TaWZn₄ (F4̄3m, cubic); DFT (r2SCAN); optical absorption per unit volume of a small spherical particle in water between 400 and 700 nm: 11 μm²/μm³; optical absorption per unit volume of a small spherical particle in water between 700 and 1350 nm: 4.9 μm²/μm³
La₂Sn₅Ge (I4mm, tetragonal); DFT (r2SCAN); optical absorption per unit volume of a small spherical particle in water between 400 and 700 nm: 12 μm²/μm³; optical absorption per unit volume of a small spherical particle in water between 700 and 1350 nm: 3.3 μm²/μm³
YPd₇ (Fm3̄m, cubic); DFT (r2SCAN); optical absorption per unit volume of a small spherical particle in water between 400 and 700 nm: 21 μm²/μm³; optical absorption per unit volume of a small spherical particle in water between 700 and 1350 nm: 4.6 μm²/μm³
MnNiIr₂ (P4/mmm, tetragonal); DFT (r2SCAN); optical absorption per unit volume of a small spherical particle in water between 400 and 700 nm: 8.2 μm²/μm³; optical absorption per unit volume of a small spherical particle in water between 700 and 1350 nm: 3.2 μm²/μm³
Pd₃AuP₈ (R3̄, rhombohedral); DFT (r2SCAN); optical absorption per unit volume of a small spherical particle in water between 400 and 700 nm: 8.7 μm²/μm³; optical absorption per unit volume of a small spherical particle in water between 700 and 1350 nm: 2.7 μm²/μm³
PtAgAu (C2/m, monoclinic); DFT (r2SCAN); optical absorption per unit volume of a small spherical particle in water between 400 and 700 nm: 18 μm²/μm³; optical absorption per unit volume of a small spherical particle in water between 700 and 1350 nm: 5.2 μm²/μm³
rock-salt YP (Fm-3m); DFT (r2SCAN); optical absorption per unit volume of a small spherical particle in water between 400 and 700 nm: 12 μm²/μm³; optical absorption per unit volume of a small spherical particle in water between 700 and 1350 nm: 4.1 μm²/μm³
Ba₂PdZn₄Ga₃ (P4̄m2, tetragonal); DFT (r2SCAN); optical absorption per unit volume of a small spherical particle in water between 400 and 700 nm: 19 μm²/μm³; optical absorption per unit volume of a small spherical particle in water between 700 and 1350 nm: 5.8 μm²/μm³
YScRh₂ (P4/mmm, tetragonal); DFT (r2SCAN); optical absorption per unit volume of a small spherical particle in water between 400 and 700 nm: 23 μm²/μm³; optical absorption per unit volume of a small spherical particle in water between 700 and 1350 nm: 5.9 μm²/μm³
Ca3Ni2Ga4 (C2/m); DFT (r2SCAN); optical absorption per unit volume of a small spherical particle in water between 400 and 700 nm: 24 μm²/μm³; optical absorption per unit volume of a small spherical particle in water between 700 and 1350 nm: 6.1 μm²/μm³
CaMgZn₁₀ (Pmmm, orthorhombic); DFT (r2SCAN); optical absorption per unit volume of a small spherical particle in water between 400 and 700 nm: 11 μm²/μm³; optical absorption per unit volume of a small spherical particle in water between 700 and 1350 nm: 3.7 μm²/μm³
SmRuSi (P4/nmm, tetragonal); DFT (r2SCAN); optical absorption per unit volume of a small spherical particle in water between 400 and 700 nm: 17 μm²/μm³; optical absorption per unit volume of a small spherical particle in water between 700 and 1350 nm: 7.1 μm²/μm³
Ca₂B₅ (C2/c, monoclinic); DFT (r2SCAN); optical absorption per unit volume of a small spherical particle in water between 400 and 700 nm: 21 μm²/μm³; optical absorption per unit volume of a small spherical particle in water between 700 and 1350 nm: 11 μm²/μm³
TaAgZn2 (P4/mmm); DFT (r2SCAN); optical absorption per unit volume of a small spherical particle in water between 400 and 700 nm: 17 μm²/μm³; optical absorption per unit volume of a small spherical particle in water between 700 and 1350 nm: 5.7 μm²/μm³
Heusler Pd₂TiIn; DFT (r2SCAN); optical absorption per unit volume of a small spherical particle in water between 400 and 700 nm: 15 μm²/μm³; optical absorption per unit volume of a small spherical particle in water between 700 and 1350 nm: 6.9 μm²/μm³
Pt₃Cu₈ (C2/m, monoclinic); DFT (r2SCAN); optical absorption per unit volume of a small spherical particle in water between 400 and 700 nm: 19 μm²/μm³; optical absorption per unit volume of a small spherical particle in water between 700 and 1350 nm: 4.3 μm²/μm³
CuZnAl2 (R-3m); DFT (r2SCAN); optical absorption per unit volume of a small spherical particle in water between 400 and 700 nm: 8.1 μm²/μm³; optical absorption per unit volume of a small spherical particle in water between 700 and 1350 nm: 1.9 μm²/μm³
RhIrCu (P6₃mc, hexagonal); DFT (r2SCAN); optical absorption per unit volume of a small spherical particle in water between 400 and 700 nm: 10 μm²/μm³; optical absorption per unit volume of a small spherical particle in water between 700 and 1350 nm: 1.9 μm²/μm³
Zr2FeGe2 (P4/mbm); DFT (r2SCAN); optical absorption per unit volume of a small spherical particle in water between 400 and 700 nm: 13 μm²/μm³; optical absorption per unit volume of a small spherical particle in water between 700 and 1350 nm: 5.6 μm²/μm³
Th3P4-type Nd₃Se₄; r²SCAN+rVV10; optical absorption per unit volume of a small spherical particle in water between 400 and 700 nm: 4.7 μm²/μm³; optical absorption per unit volume of a small spherical particle in water between 700 and 1350 nm: 10 μm²/μm³
Ni₂Ga₂Ge (P3̄m1, trigonal); DFT (r2SCAN); optical absorption per unit volume of a small spherical particle in water between 400 and 700 nm: 15 μm²/μm³; optical absorption per unit volume of a small spherical particle in water between 700 and 1350 nm: 5.1 μm²/μm³
RhIrZn₄Ge₂ (P6̄m2, hexagonal); DFT (r2SCAN); optical absorption per unit volume of a small spherical particle in water between 400 and 700 nm: 12 μm²/μm³; optical absorption per unit volume of a small spherical particle in water between 700 and 1350 nm: 5.4 μm²/μm³
WNiRhPt (I4̄m2, tetragonal); DFT (r2SCAN); optical absorption per unit volume of a small spherical particle in water between 400 and 700 nm: 5.9 μm²/μm³; optical absorption per unit volume of a small spherical particle in water between 700 and 1350 nm: 3.3 μm²/μm³
ScAgAu₂Zn₂ (P3̄m1, trigonal); DFT (r2SCAN); optical absorption per unit volume of a small spherical particle in water between 400 and 700 nm: 23 μm²/μm³; optical absorption per unit volume of a small spherical particle in water between 700 and 1350 nm: 3.7 μm²/μm³